First-principles data

| Compound | Case | Method | Remark | ⁷⁵As isotropic hyperfine coupling constant a_iso [MHz] | ⁷⁵As anisotropic hyperfine constant b (A∥ = a + 2b) [MHz] |
|---|---|---|---|---|---|
| ZB gallium arsenide | complex formed by a missing Ga atom and a Te substitutional on As, charge 0, spin 1, about C3v symmetry, nucleus: As with 4 Ga at 2.45 to 2.48 Å, 4.12 Å from the atom with the most spin, mean of 6 alike | r2SCAN on HSE06 geometries | the ground state is unsure; probably depends on the cell's size; the isotropic part lacks core polarization; in a test radical the isotropic part was over 25% off the all-electron value | 9.26 | 8.72 |